## Sr2GeI6 in R-3m
optB88-vdW results
lowest ω_opt(Γ) (< 0 if imaginary): 18.94 cm^-1